Computed values

With r²SCAN, we obtain for GaTi4C2As (space group P-6m2, no. 187) a phonon-limited basal-plane resistivity at 300 K of 29.17 μΩ·cm, a ρ_ph(300 K) along c of 49.58 μΩ·cm, a total EPC strength λ of 0.472 and a conduction-electron mean free path at 300 K of 4.706 nm.